DFT results

With ωB97M-V//ωB97X-D3(BJ), we obtain for the gas-phase dissociation Ge(OH)(hfac) → Ge(OH) + hfac (hfac: hexafluoroacetylacetonato) (remark: not checked against measurements) an energy required to break the bond at T = 0 K of 4.21 eV. With transition-state theory on r2SCAN+rVV10, we obtain for the reaction O-MoF5* + H2O → O-MoF4(OH)* + HF (co-reactant's ligand exchange; following O-H* + MoF6 → O-MoF5* + HF; the grafted Mo is bonded to two O of the surface) on hydroxylated (-111) surface of monoclinic HfO2, bearing 2.3 terminal and 2.3 bridging OH groups per square nanometre (1.31 nm² cell) (remark: this method missed its lab check on barriers; a higher saddle may lie on the way; the barrier may be largely the molecule's release from another site; the reference surface relaxed to a lower form) a decadic logarithm of the rate per available site in 1/s, from the gas phase over the barrier, at 1 Torr and 400 °C of -2.1, a lg(k/s⁻¹), adsorbed state → TS, at 100 °C of -12.7, a lg(k/s⁻¹), adsorbed state → TS, at 200 °C of -7.3, a lg(k/s⁻¹), adsorbed state → TS, at 300 °C of -3.8 and a lg(k/s⁻¹), adsorbed state → TS, at 400 °C of -1.3.